First-principles data

compound, symmetry, case, functional, calculated lowest direct band-gap energy E_dir [eV]
In5N2PAs2, Imm2, "(100) surface, 7.8 Å film", HSE06, 1.409